Calculated properties

1. zinc-blende CdSe [F-43m]: HSE06 computed least direct gap 1.52 eV, computed band gap with spin-orbit coupling 1.39 eV [expt.: band gap 1.7 eV (sphalerite, 300 K, direct)]
2. GaSeCl [P3̄m1]: HSE06+D3 computed least direct gap 3.27 eV, density 3.99 g/cm³ [expt.: GaSeCl (phase not stated): density 3.54 g/cm³]
3. YScO₂(O₂) [Cm]: HSE06 computed least direct gap 5.63 eV
4. Ga3AlAs4 [I-42m]: HSEsol computed least direct gap 1.75 eV, computed band gap with spin-orbit coupling 1.64 eV, density 4.98 g/cm³, energy above competing phases 3 meV/atom [expt.: Ga0.75Al0.25As (alloy, F-43m): band gap 1.81 eV (film, 300 K, direct, reflectivity)]